DFT results

With rev-vdW-DF2//r2SCAN+rVV10, we obtain for bis(tert-butylimido)bis(dimethylamido)molybdenum adsorbed on a full inhibitor layer of butanal (bound by butanal → C4H7O* + ½ H2; 5.9 per nm²) on clean Mo(110) (1.54 nm² supercell) (remark: not checked against measurements) a molecular ΔE$_{ads}$ (negative for binding) of -0.61 eV.
Calculations on tricarbonyl(trimethylenemethane)ruthenium adsorbed on a full inhibitor layer of butylphosphonic acid (bound by BuPO3H2 → PC4H10O3* + ½ H2; 5.7 per nm²), less one molecule per cell, on bare Ru(0001) (1.57 nm² cell) with rev-vdW-DF2//r2SCAN+rVV10 (remark: not checked against measurements; the reference layer relaxed to a lower form) yield a molecular ΔE$_{ads}$ (negative for binding) of -0.36 eV.
Calculations on tetrakis(dimethylamido)zirconium adsorbed on a full inhibitor layer of acetic acid (bound by AcOH → C2H3O2* + ½ H2; 6.7 per nm²) on clean Cu(111) (1.48 nm² supercell) with r2SCAN+rVV10 (remark: not checked against measurements) yield a molecular ΔE$_{ads}$ (negative for binding) of -0.59 eV.
With r2SCAN+rVV10, we obtain for bis(ethylcyclopentadienyl)ruthenium adsorbed on a full inhibitor layer of pyrrole (bound by pyrrole → C4H4N* + ½ H2; 3.9 per nm²) on bare TiN(100) (1.78 nm² cell) (remark: not checked against measurements; the inhibitors move aside, over an unknown barrier) a molecular ΔE$_{ads}$ (negative for binding) of -0.50 eV.
With rev-vdW-DF2//r2SCAN+rVV10, we obtain for tetrakis(dimethylamido)hafnium adsorbed on a full inhibitor layer of (dimethylamino)trimethylsilane (bound by SiMe3(NMe2) + H* → SiC3H9* + C2H7N; 2.7 per nm²) on a-Al$_2$O$_3$ with a surface OH coverage of 7.2 per nm² (1.11 nm² supercell) (remark: not checked against measurements; one patch of a glass that a learned potential made; the slab has a lower form) a molecular ΔE$_{ads}$ (negative for binding) of -0.69 eV.
Calculations on imidazole adsorbed on a-SiO$_2$ with a surface OH coverage of 4.1 per nm² (1.45 nm² supercell) with r2SCAN+rVV10 (remark: not checked against measurements; one patch of a glass that a learned potential made; the slab has a lower form) yield a molecular ΔE$_{ads}$ (negative for binding) of -1.29 eV.
Calculations on H2O adsorbed on a full inhibitor layer of hexanethiol (bound by HexSH + OH* → C6H13S* + H2O; 4.2 per nm²) on a-HfO$_2$ with a surface OH coverage of 6.7 per nm² (1.19 nm² supercell) with HSE06-D3(BJ)//r2SCAN+rVV10 (remark: r2SCAN+rVV10 missed its lab check on layers' densities and losses; one patch of a glass that a learned potential made) yield a molecular ΔE$_{ads}$ (negative for binding) of -0.63 eV.
Calculations on tetrakis(dimethylamido)hafnium adsorbed on a full inhibitor layer of 1,2,4-triazole (bound by triazole → C2H3N3*; 2.7 per nm²) on clean W(110) (1.48 nm² supercell) with optB88-vdW//r2SCAN+rVV10 (remark: not checked against measurements) yield a molecular ΔE$_{ads}$ (negative for binding) of -1.51 eV.
With r2SCAN+rVV10, we obtain for MoO2Cl2 adsorbed on a full inhibitor layer of (dimethylamino)trimethylsilane (bound by SiMe3(NMe2) + H* → SiC3H9* + C2H7N; 3.9 per nm²), less one molecule per cell, on a-Ta$_2$O$_5$ with a surface OH coverage of 4.7 per nm² (1.27 nm² supercell) (remark: not checked against measurements; one patch of a glass that a learned potential made; the slab has a lower form) a molecular ΔE$_{ads}$ (negative for binding) of -0.81 eV.
With r2SCAN+rVV10, we obtain for aniline adsorbed on clean Pt(111) (1.07 nm² supercell) (remark: its electronic state is in doubt) a molecular ΔE$_{ads}$ (negative for binding) of -2.67 eV.
With rev-vdW-DF2//r2SCAN+rVV10, we obtain for bis(ethylcyclopentadienyl)ruthenium adsorbed on a full inhibitor layer of bis(dimethylamino)dimethylsilane (bound by SiMe2(NMe2)2 → SiC6H17N2* + ½ H2; 0.7 per nm²) on bare Co(0001) (1.47 nm² cell) (remark: not checked against measurements; the inhibitors move aside, over an unknown barrier) a molecular ΔE$_{ads}$ (negative for binding) of -0.56 eV.
Calculations on MoCl5 adsorbed on a full inhibitor layer of hexafluoroacetylacetone (enol) (bound by Hhfac + NH2* → C5HO2F6* + NH3; 1.7 per nm²) on amorphous Si$_3$N$_4$ with 4.3×10¹⁴ cm⁻² NH$_2$ and 4.3×10¹⁴ cm⁻² NH (1.16 nm² supercell) with optB88-vdW//r2SCAN+rVV10 (remark: not checked against measurements; one patch of a glass that a learned potential made; the slab has a lower form) yield a molecular ΔE$_{ads}$ (negative for binding) of -0.80 eV.
With HSE06-D3(BJ)//r2SCAN+rVV10, we obtain for 3-hexyne adsorbed on model native oxide of Cu: Cu$_2$O(100), bridging OH coverage 5.6 per nm² (1.43 nm² supercell) (remark: not checked against measurements) a molecular ΔE$_{ads}$ (negative for binding) of -0.84 eV.
Calculations on tetrakis(dimethylamido)hafnium adsorbed on a full inhibitor layer of butanethiol (bound by BuSH + OH* → C4H9S* + H2O; 3.0 per nm²) on hydroxylated m-ZrO$_2$(-111) surface (4.5 bridging OH/nm²) (1.33 nm² supercell) with r2SCAN+rVV10 (remark: not checked against measurements) yield a molecular ΔE$_{ads}$ (negative for binding) of -1.01 eV.
With HSE06-D3(BJ)//r2SCAN+rVV10, we obtain for butanethiol adsorbed on Si(100)-(2×1), with one NH2 and one H on each dimer, and every NH2 on the same side of the row (1.18 nm² cell) (remark: not checked against measurements) a molecular ΔE$_{ads}$ (negative for binding) of -0.61 eV.
With r2SCAN+rVV10, we obtain for tricarbonyl(trimethylenemethane)ruthenium adsorbed on clean (001) surface of C54-type TiSi$_2$ (1.57 nm² supercell) (remark: not checked against measurements; the slab has a lower form) a molecular ΔE$_{ads}$ (negative for binding) of -2.98 eV.